* Ag4TeO4S in P213, Cd_Ag (3-fold site), 1 in 16: DFT (r2SCAN) substitution energy -0.42 eV
* Zn2HgMgS4 in I-42m, Sb_S, 1 in 16: MACE-MPA-0 (machine-learned potential) substitution energy 2.47 eV
* Cd3MgTe4 in Pmm2, Ga_Cd (site 1 of 2), 1 in 12: r2SCAN+rVV10 (remark: doubtful: it includes the strain energy of another functional's geometry) substitution energy 1.22 eV
* TiSn2S2Se4 in Cm, Bi substituting for Se (site 1 of 4), 1 in 12: r2SCAN-L (remark: doubtful: it includes the strain energy of another functional's geometry) substitution energy 0.77 eV
* Pd13Te3 in Fd-3m, Cl substituting for Te (site 2 of 2), 1 in 6: r2SCAN+SOC (remark: doubtful: it includes the strain energy of another functional's geometry) substitution energy 1.54 eV
* AlPt3Y2Ge4 in P-4m2, Pb_Ge (site 3 of 3), 1 in 16: PET-MAD-S 1.6 (machine-learned potential) substitution energy 1.32 eV
* chalcopyrite SnCdAs2, Al_Cd, 1 in 8: DFT-LDA (remark: doubtful: it includes the strain energy of another functional's geometry) substitution energy -0.36 eV
* Cu2PtMn in P4/mmm, Co_Pt, 1 in 8: DFT (PBEsol) substitution energy 1.08 eV
* AuCs4HCl2 in P2/m, S_Cl (site 1 of 2), 1 in 8: r2SCAN+rVV10 (remark: doubtful: it includes the strain energy of another functional's geometry) substitution energy 3.29 eV
* Au3BaGe in C2/m, Ni_Au (4-fold site), 1 in 18: r2SCAN+rVV10 substitution energy 0.56 eV
* Ta4SrO11 in P6322, Mo_Ta (site 2 of 2), 1 in 8: BLYP (remark: doubtful: it includes the strain energy of another functional's geometry) substitution energy 3.88 eV
* SrIrBN in P4/nmm, C substituting for N, 1 in 8: SevenNet-l3i5 (machine-learned potential) substitution energy 3.44 eV